DFT results

amorphous oxide of Ga and Zn in the atomic ratio 5:1, Ga atom (bonded to 4 O; 2.80 Å from the defect) at interstitial H (charge -1; as a hydroxyl; nearest metals Zn at 2.5 Å, Ga at 2.5 Å, Zn at 2.6 Å, Ga at 2.8 Å and Ga at 3.0 Å); r2SCAN (remark: such values missed their lab check; a learned potential made the glass; metals trap two of the electrons); ⁷¹Ga quadrupole coupling C_Q (eQV_zz/h) -15.2 MHz; η (EFG) 0.71
amorphous oxide of In and Ga in the atomic ratio 1:2, Ga atom (bonded to 5 O at 1.85 to 2.04 Å), defect-free, melt-quenched sample 7; HSE06 on r2SCAN geometries (remark: such values missed their lab check; a learned potential made the glass); ⁷¹Ga quadrupole coupling C_Q (eQV_zz/h) -11.1 MHz
Ga2O3 (amorphous), Ga atom (bonded to 4 O at 1.80 to 1.89 Å) (the lower in coupling of 2 such), defect-free, melt-quenched sample 7; r2SCAN (remark: such values missed their lab check; a learned potential made the glass); ⁷¹Ga quadrupole coupling C_Q (eQV_zz/h) -17.2 MHz; η (EFG) 0.44
amorphous oxide of In and Ga in the atomic ratio 1:5, Ga atom (bonded to 4 O; to 5 O without the defect; 2.26 Å from the defect) at an O vacancy (charge 0; the missing O was bonded to 1 In and 2 Ga; nearest metals Ga at 1.5 Å, In at 1.8 Å, Ga at 2.3 Å, Ga at 3.2 Å and Ga at 3.4 Å); HSE06 on r2SCAN geometries (remark: such values missed their lab check; a learned potential made the glass); ⁷¹Ga quadrupole coupling C_Q (eQV_zz/h) 23.4 MHz
amorphous phase of In-Ga-Zn-O with 1:4:1 cation stoichiometry, Ga atom (bonded to 4 O; 3.57 Å from the defect) at an O vacancy (charge 0; the missing O was bonded to 1 In, 1 Ga and 1 Zn; nearest metals Ga at 1.5 Å, In at 1.8 Å, Zn at 2.5 Å, Ga at 3.3 Å and Ga at 3.5 Å); HSE06 on r2SCAN geometries (remark: such values missed their lab check; a learned potential made the glass); ⁷¹Ga quadrupole coupling C_Q (eQV_zz/h) 28.0 MHz
amorphous oxide of Ga and Zn in the atomic ratio 1:1, Ga atom (bonded to 5 O; 3.49 Å from the defect) at an O vacancy holding two H (charge +2; as one H on metal and a hydroxyl; the missing O was bonded to 2 Ga and 1 Zn; nearest metals Ga at 1.5 Å, Zn at 2.4 Å, Ga at 2.5 Å, Zn at 3.1 Å and Zn at 3.3 Å); HSE06 on r2SCAN geometries (remark: such values missed their lab check; a learned potential made the glass); ⁷¹Ga quadrupole coupling C_Q (eQV_zz/h) 8.2 MHz
amorphous InGaZnO4 (cooled at 3 K/ps), Ga atom (bonded to 4 O; 3.58 Å from the defect) at an O vacancy (charge +2; the missing O was bonded to 1 In, 1 Ga and 1 Zn; nearest metals In at 2.1 Å, Ga at 2.4 Å, Zn at 2.7 Å, Ga at 3.6 Å and Ga at 3.7 Å); r2SCAN (remark: such values missed their lab check; a learned potential made the glass; includes a lasting rearrangement of the glass; the sign means little, as η is near 1); ⁷¹Ga quadrupole coupling C_Q (eQV_zz/h) -17.0 MHz; η (EFG) 0.90
amorphous Ga-Zn oxide (Ga:Zn = 2:1), Ga atom (bonded to 4 O at 1.81 to 1.92 Å), defect-free, quenched sample 8; HSE06 on r2SCAN geometries (remark: such values missed their lab check; a learned potential made the glass); ⁷¹Ga quadrupole coupling C_Q (eQV_zz/h) -24.3 MHz
amorphous phase of In-Ga-Zn-O with 2:3:1 cation stoichiometry, Ga atom (bonded to 4 O; 3.21 Å from the defect) at interstitial H (charge +1; as a hydroxyl; nearest metals Ga at 2.4 Å, Ga at 2.5 Å, Ga at 3.2 Å, Ga at 3.2 Å and In at 3.5 Å); HSE06 on r2SCAN geometries (remark: such values missed their lab check; a learned potential made the glass; includes a lasting rearrangement of the glass); ⁷¹Ga quadrupole coupling C_Q (eQV_zz/h) 24.7 MHz
amorphous phase of In-Ga-Zn-O with 3:2:1 cation stoichiometry, Ga atom (bonded to 4 O at 1.84 to 1.93 Å), defect-free, melt-quenched sample 8; HSE06 on r2SCAN geometries (remark: such values missed their lab check; a learned potential made the glass); ⁷¹Ga quadrupole coupling C_Q (eQV_zz/h) 8.6 MHz
amorphous phase of In-Ga-Zn-O with 1:3:2 cation stoichiometry, Ga atom (bonded to 4 O; 3.81 Å from the defect) at an O vacancy holding one H (charge -1; as H on metal; the missing O was bonded to 2 Ga and 1 Zn; nearest metals Ga at 1.6 Å, Zn at 1.7 Å, Ga at 1.9 Å, Ga at 2.9 Å and Zn at 3.4 Å); LAK on r2SCAN geometries (remark: such values missed their lab check; a learned potential made the glass; it may ionize in a larger cell; metals trap two of the electrons, and in HSE06 such forms are almost never as stable as charge +1); ⁷¹Ga quadrupole coupling C_Q (eQV_zz/h) -17.3 MHz